bare Si(111), with adatoms and rest atoms (2×2), surface Si atom (bonded to 3 Si, and to Cl of the adsorbate; 0.2 Å above the adsorbate-free surface's top heavy atom) beside reacted SiMe3Cl (split into C3H9Si (on Si) and Cl (on Si)), coverage 0.65 per nm² by PBEsol ΔSCF on r2SCAN+rVV10 geometries (remark: its lab check passed, but had no case like this; the real surface's full reconstruction is left out; other products may be lower) -> Si 2p3/2 core-level binding energy (CLBE, from the surface's pre-adsorption vacuum level, aligned to one measured peak) 105.14 eV, XPS chemical shift of Si 2p3/2 from the substrate component 0.91 eV
clean (001) face of TiSi2 in the C54 structure, surface Si atom (bonded to 2 Si and 4 Ti, and to Ru of the adsorbate; level with the adsorbate-free surface's top heavy atom) beside intact adsorbed RuCp2, coverage 0.64 per nm² by PBEsol ΔSCF on r2SCAN+rVV10 geometries (remark: its lab check passed, but had no case like this; the thin slab distorts; the surface is metastable, as it has a lower form; partly dissociated, with a bond stretched by over 18%; a bond of the surface opens) -> Si 2p3/2 BE (vs. EF, one-point calibration to experiment) 99.20 eV, XPS chemical shift of Si 2p3/2 from the substrate component 0.05 eV
pristine (10-10)-oriented slab of wurtzite-phase ZnO, Si atom (in Cl2Si; bonded to 2 Cl, and to 2 O of the surface) of the adsorbed product of the step SiCl3* → SiCl2* + Cl* (earlier: Si2Cl6 dissociates at its bond to SiCl3; SiCl3 = trichlorosilyl), coverage 0.75 per nm² by HSE06 ΔSCF on r2SCAN+rVV10 geometries (remark: its lab check passed, but had no case like this; the product may have lower forms) -> Si 2p3/2 core-level binding energy (CLBE, from the surface's pre-adsorption vacuum level, aligned to one measured peak) 108.13 eV
buckled-dimer Si0.5Ge0.5(100)p(2×2) surface without adsorbates, surface Si atom (bonded to 2 Si and Ge, and to S of the adsorbate; 0.7 Å below the adsorbate-free surface's top heavy atom) beside intact adsorbed EtSH, coverage 0.82 per nm² by HSE06 ΔSCF on r2SCAN+rVV10 geometries (remark: its lab check passed, but had no case like this; one random arrangement of the alloy) -> Si 2p3/2 core-level binding energy (CLBE, from the surface's pre-adsorption vacuum level, aligned to one measured peak) 104.76 eV, XPS chemical shift of Si 2p3/2 from the substrate component 0.53 eV
hydroxylated (0001) slab of hexagonal La2O3 (OH coverage: 10.0 nm⁻²), Si atom (in SiH3; bonded to 3 H, and to O of the surface) of the adsorbed product of the step O-H* + SiH3(NiPr2) → O-SiH3* + HNiPr2, coverage 0.83 per nm² by r2SCAN ΔSCF on r2SCAN+rVV10 geometries (remark: its lab check passed, but had no case like this; one of several forms of this termination; the surface is metastable, as it has a lower form; the product may have lower forms; a little less sure, as it converged slowly) -> Si 2p3/2 core-level binding energy (CLBE, from the surface's pre-adsorption vacuum level, aligned to one measured peak) 105.13 eV
Si-terminated bare CoSi2(111) surface (outermost trilayer Si-Co-Si), Si atom (bonded to 3 H, and to Co and Si of the surface) of intact adsorbed SiH3, coverage 0.91 per nm² by RPBE ΔSCF on r2SCAN+rVV10 geometries (remark: its lab check passed, but had no case like this) -> Si 2p3/2 BE (vs. EF, one-point calibration to experiment) 99.94 eV, XPS chemical shift of Si 2p3/2 from the substrate component 0.44 eV
H-terminated 4H-SiC(0001) (one H per surface Si), surface Si atom (bonded to 3 C, and to F of the adsorbate; 0.1 Å below the adsorbate-free surface's top heavy atom) beside reacted F2 (split into F (on Si) and HF (with H from the slab, with no bond to the surface)), coverage 1.02 per nm² by HSE06 ΔSCF on r2SCAN+rVV10 geometries (remark: other products may be lower) -> Si 2p3/2 core-level binding energy (CLBE, from the surface's pre-adsorption vacuum level, aligned to one measured peak) 106.47 eV, XPS chemical shift of Si 2p3/2 from the substrate component 0.83 eV
a-Ta2O5 (4.7 OH/nm²), Si atom (in C5H16NSi, which has no bond to the surface; bonded to 3 C and N) of reacted SiMe3(NMe2) (turned into C5H16NSi (with H from the slab, with no bond to the surface)), coverage 0.79 per nm² by PBEsol ΔSCF on r2SCAN+rVV10 geometries (remark: its lab check passed, but had no case like this; one small patch, and a learned potential made the glass; the surface is metastable, as it has a lower form; other products may be lower) -> Si 2p3/2 core-level binding energy (CLBE, from the surface's pre-adsorption vacuum level, aligned to one measured peak) 106.41 eV
pristine AlN (10-10) facet, Si atom (in H7NSi3; bonded to 3 H and N) of reacted trisilylamine (split into H7NSi3 (on N) and 2 × H (on Al)), coverage 1.08 per nm² by PBEsol ΔSCF on r2SCAN+rVV10 geometries (remark: its lab check passed, but had no case like this; other products may be lower) -> Si 2p3/2 core-level binding energy (CLBE, from the surface's pre-adsorption vacuum level, aligned to one measured peak) 106.26 eV
clean (10-10) surface of β-Si3N4, surface Si atom (bonded to 3 N; 0.1 Å below the adsorbate-free surface's top heavy atom; one of 2 alike) beside intact adsorbed CO, coverage 0.76 per nm² by HSE06 ΔSCF on r2SCAN+rVV10 geometries (remark: its lab check passed, but had no case like this; a bond of the surface opens; less sure, as electrons probably drifted into a level that the hole pulls down) -> Si 2p3/2 core-level binding energy (CLBE, from the surface's pre-adsorption vacuum level, aligned to one measured peak) 107.94 eV, XPS chemical shift of Si 2p3/2 from the substrate component 0.50 eV
clean Pd(111) surface, Si atom (in Cl2Si; bonded to 2 Cl, and to 3 Pd of the surface) of reacted SiH2Cl2 (split into Cl2Si (on Pd) and 2 × H (on Pd)), coverage 0.95 per nm² by RPBE ΔSCF on r2SCAN+rVV10 geometries (remark: its lab check passed, but had no case like this; other products may be lower) -> Si 2p3/2 BE (vs. EF, one-point calibration to experiment) 100.59 eV
p(2×2)-O/Ir(111) (0.25 ML, fcc hollow), Si atom (bonded to 3 H and Cl) of intact adsorbed SiH3Cl, coverage 0.98 per nm² by r2SCAN ΔSCF on r2SCAN+rVV10 geometries (remark: its lab check passed, but had no case like this; at best metastable, as a reacted form is lower) -> Si 2p3/2 BE (vs. EF, one-point calibration to experiment) 101.15 eV